[the study of a defect (r2SCAN+rVV10, against HSE06's band edges)] ordered Cd0.875Zn0.125Te in F-43m, magnesium in an interstitial position (Mg_i): mid-gap defect formation energy in the most favourable chemical-potential limit = 0.87 eV, interstitial formation energy at mid-gap (elemental reference) = -0.15 eV
[the study of a defect (r2SCAN, against HSE06's band edges)] Sc3IrO6 in R-3, platinum in an interstitial position (Pt_i): mid-gap defect formation energy in the most favourable chemical-potential limit = 4.90 eV, interstitial formation energy at mid-gap (elemental reference) = 4.90 eV, formation energy of the defect on its preferred site (Fermi level at midgap, most favourable chemical potentials) = 4.90 eV
[the study of a defect (r2SCAN+rVV10, against HSE06's band edges)] 2H-WS2, arsenic dopant on a sulfur site (As_S): mid-gap defect formation energy in the most favourable chemical-potential limit = 0.21 eV
[the study of a defect (r2SCAN, against HSE06's band edges)] Ag2BeSiS4 in I-4, sodium in an interstitial position (Na_i): mid-gap defect formation energy in the most favourable chemical-potential limit = 2.32 eV, interstitial formation energy at mid-gap (elemental reference) = 0.11 eV
[the study of a defect (r2SCAN, against HSE06's band edges, with one trapped carrier's self-interaction removed)] ordered inverse spinel Zn2TiO4, interstitial zinc (Zn_i): mid-gap defect formation energy in the most favourable chemical-potential limit = 0.34 eV, interstitial formation energy at mid-gap (elemental reference) = 0.34 eV
[the study of a defect (r2SCAN, against HSE06's band edges)] vysotskite (PdS) in P42/m, Ga on Pd's site: mid-gap defect formation energy in the most favourable chemical-potential limit = 0.03 eV
[the study of a defect (r2SCAN, against HSE06's band edges, with one trapped carrier's self-interaction removed)] MgZrO3 in R3c, scandium dopant on a zirconium site (Sc_Zr): mid-gap defect formation energy in the most favourable chemical-potential limit = -0.15 eV
[the study of a defect (r2SCAN, against HSE06's band edges)] ordered Ge0.25Si0.75O2 in P3221, carbon in an interstitial position (C_i): mid-gap defect formation energy in the most favourable chemical-potential limit = 4.06 eV, interstitial formation energy at mid-gap (elemental reference) = 4.06 eV
[the study of a defect (r2SCAN+rVV10, against HSE06's band edges)] SiSeS in P21/c, bismuth dopant on a selenium site (Bi_Se): mid-gap defect formation energy in the most favourable chemical-potential limit = 1.52 eV
[the study of a defect (r2SCAN, against HSE06's band edges)] ordered BeSiAs0.5P1.5 in C2, boron dopant on a phosphorus site (B_P): mid-gap defect formation energy in the most favourable chemical-potential limit = 2.45 eV, formation energy of the defect on its preferred site (Fermi level at midgap, most favourable chemical potentials) = 2.45 eV
[the study of a defect (r2SCAN, against HSE06's band edges)] Al7BN8 in Cm, interstitial nitrogen (N_i): mid-gap defect formation energy in the most favourable chemical-potential limit = 3.75 eV, interstitial formation energy at mid-gap (elemental reference) = 2.72 eV
[the study of a defect (r2SCAN, against HSE06's band edges, with one trapped carrier's self-interaction removed)] Mg2ZrO4 in C2/m, interstitial Li: mid-gap defect formation energy in the most favourable chemical-potential limit = -1.35 eV, interstitial formation energy at mid-gap (elemental reference) = -1.90 eV